Computed values

clean (111) surface of aluminum, surface Al atom (bonded to 6 Al, and to N of the adsorbate; 0.6 Å above the adsorbate-free surface's top heavy atom; one of 2 alike) beside intact adsorbed Ti(NMe2)4, coverage 0.91 × 10¹⁴ cm⁻² by r2SCAN+rVV10 (remark: partly dissociated, with a bond stretched by over 18%) → smallest bond length d(Al–Al) 2.80 Å, longest Al–Al bond 2.92 Å, distance from surface Al to the bonded N atom of the adsorbate 1.97 Å